Calculated properties

BeTi2O5 in Cmcm, orthorhombic; HSE06; volume per atom: 10.2 Å^3/atom
CeSm2Ru2 in C2/c; r²SCAN; bulk modulus K: 77 GPa
Cd7CoCr22S40 in C2; r²SCAN; bulk modulus K: 90 GPa
Pd2AuGaO5 in P2/m, monoclinic; r²SCAN; density: 7.96 g/cm3; energy relative to competing phases: 129 meV/atom; E_coh: 3.95 eV atom⁻¹; D(E_F): 0.16 per eV per atom
CaCuZnMnSe4 in R3m, rhombohedral; r²SCAN; volume per atom: 23.5 Å^3/atom
Sr4CoP3 in P2_1/m, monoclinic; r²SCAN; density: 3.71 g/cm3; E_coh: 3.78 eV atom⁻¹
CdSb4Se4 in P-3m1, trigonal; r2SCAN+rVV10; volume per atom: 27.8 Å^3/atom
K2NaLiNb4O8 in P-3m1, trigonal; HSE06; computed direct gap E_g^dir: 2.33 eV; computed electronic band gap E_g with SOC included: 2.21 eV